Calculated properties

[DFT (PBEsol)] YMnCrSi2 (I-4m2, no. 119), neutral vacant chromium site, supercell size: 25 atoms, reference: pure elements: formation energy = 1.1 eV
[DFT-LDA] LaNi2GeN (C2/c, no. 15), neutral vacant nickel site, supercell size: 30 atoms, reference: pure elements (remark: doubtful: it includes the strain energy of another functional's geometry): formation energy = 1.5 eV
[r2SCAN meta-GGA] Hf2FePdCu2Al2 (Pmm2, no. 25), neutral copper-on-hafnium antisite, supercell size: 32 atoms, reference: pure elements: formation energy = 1.6 eV
[r2SCAN meta-GGA] Hf2TaIr (P4/mmm), neutral Ir vacancy, 32-atom cell, from the pure elements: formation energy = 2.3 eV
[MACE-MPA-0 (machine-learned potential)] Pb4Cd3SnSe8 (Pm, no. 6), neutral vacant cadmium site (site 1 of 3), supercell size: 32 atoms, reference: pure elements: formation energy = 1.0 eV
[HSE06 hybrid DFT] Hf4ZrSTe9, neutral vacant hafnium site (site 2 of 4) in a sheet, supercell size: 30 atoms, reference: pure elements (remark: doubtful: it includes the strain energy of another functional's geometry): formation energy = 4.8 eV
[DFT (PBEsol)] GeSi3 (Pm, no. 6), neutral vacant silicon site (site 10 of 12), germanium-rich, 32 atoms/cell: formation energy = 2.6 eV
[HSE06 hybrid DFT] Hf6C5O (C2/m, no. 12), neutral vacant hafnium site (site 1 of 2), supercell size: 36 atoms, reference: pure elements (remark: doubtful: it includes the strain energy of another functional's geometry): formation energy = 7.0 eV
[r²SCAN+D4] Ga3BP4 (Amm2, no. 38), neutral phosphorus interstitial, supercell size: 32 atoms, reference: pure elements (remark: doubtful: it includes the strain energy of another functional's geometry): formation energy = 1.1 eV
[r2SCAN meta-GGA] Sr2Pd4Zn5 (Fmmm, no. 69), neutral vacant zinc site (site 3 of 3), supercell size: 33 atoms, reference: pure elements: formation energy = 1.3 eV
[r²SCAN+SOC] ScRh4Ga3 (R-3m, no. 166), neutral scandium-on-rhodium antisite (14-fold site), supercell size: 32 atoms, reference: pure elements (remark: doubtful: it includes the strain energy of another functional's geometry): formation energy = 1.0 eV
[DFT (PBEsol)] Sn5Ge11 (P1), neutral Sn vacancy (site 1 of 5), 48-atom cell, Ge-rich: formation energy = 0.3 eV